Simulation summary

Formula & Symmetry & Theory & Enthalpy of formation [eV/atom] \\
\hline
orthorhombic CH4I & Ama2, #40 & r2SCAN+rVV10 & -0.2 \\
monoclinic RuRh5B4 & C2/m, #12 & r2SCAN meta-GGA & -0.3 \\
orthorhombic LaYCu10 & Pmmm, #47 & r2SCAN meta-GGA & -0.2 \\
orthorhombic SrLa3VO8 & Cmcm, #63 & r2SCAN meta-GGA & -3.4 \\